Within r²SCAN, a (100)-oriented surface of orthorhombic CoPt (No. 51) (CoPt-terminated, with CoPt beneath) is found to have a tensile surface stress averaged over directions of 3.3 N/m.
A (10-11)-oriented surface of trigonal Mg2B (No. 164) (Mg-terminated, with Mg and B beneath) was studied in r²SCAN, where its outer atoms move out from slab middle (Mg) equals 0.37 Å.
Within r²SCAN, a (101)-oriented surface of tetragonal BaPtSi3 (No. 107) (Si-terminated, with Pt beneath) is found to have a work function of 5.03 eV.
MgNi3F8 (R-3m) was studied in HSE06, where its calculated layer band gap equals 6.25 eV.
CaCuN (P42/mmc) was studied in r2SCAN with HSE06 band edges, where its p type limit above valence band equals -0.69 eV and its n type limit below conduction band equals -0.80 eV.
A (100)-oriented surface of Ruddlesden–Popper La4Co3O10 (No. 14) (O-terminated, with La beneath) was studied in r²SCAN, where its tensile surface stress averaged over directions equals 1.9 N/m.
tetragonal Cd2TeSe (No. 122) was studied in r2SCAN+rVV10, where its formation energy equals -0.61 eV per atom.
Within r2SCAN with HSE06 band edges, a Nd dopant on a Ta site (Nd_Ta) in gamma-TaON (Wyckoff position 4i (0.1, 0, 0.21), at the chemical potential limit that most favours the defect) is found to have a formation energy with Fermi level at valence band top (charge +2) of 4.83 eV, a formation energy with Fermi level at valence band top (charge +1) of 4.42 eV, a formation energy with Fermi level at valence band top (charge 0) of 5.52 eV, a formation energy with Fermi level at valence band top (charge -1) of 7.58 eV and a formation energy with Fermi level at valence band top (charge -2) of 8.68 eV.
Within r²SCAN, a (111)-oriented surface of monoclinic LuBiO3 (No. 15) (terminated by a half layer of O, with Bi beneath, from the bulk band edges) is found to have an ionization energy of 5.64 eV.
Within r2SCAN+rVV10, the (021) surface of NbSe5 (Cmcm) (ending in half a plane of Se over half a plane of Se and Se) is found to have a tensile surface stress averaged over directions of 0.2 N/m.
Within r²SCAN, a (111)-oriented surface of L21 Co2ZrSn (terminated by a half layer of Zr, with Co beneath) is found to have a moment within spheres of topmost atoms (Co) of 1.36 μB.
A Li dopant on a Cd site (Li_Cd) in wurtz-stannite Cu2CdSnS4 was studied in r2SCAN with HSE06 band edges, where its transition level above valence band (0/-1) equals 0.07 eV and its transition level below conduction band (0/-1) equals 1.06 eV.